Simulation summary

With HSE06 on r²SCAN+rVV10 geometries, we obtain for a 5-layer stack of BN in Ab Bc Ab Bc Cb stacking (stacking order: bottom → top, anions: uppercase) (remark: not checked against measurements) an EC(M) − E_vac,top of -0.964 eV, a layer 1 character of the conduction-band minimum (bottom layer = 1) of 0.00 %, a layer 2 character of the conduction-band minimum (bottom layer = 1) of 8 %, a layer 3 character of the conduction-band minimum (bottom layer = 1) of 23 %, a layer 4 character of the conduction-band minimum (bottom layer = 1) of 42 % and a layer 5 character of the conduction-band minimum (bottom layer = 1) of 26 %.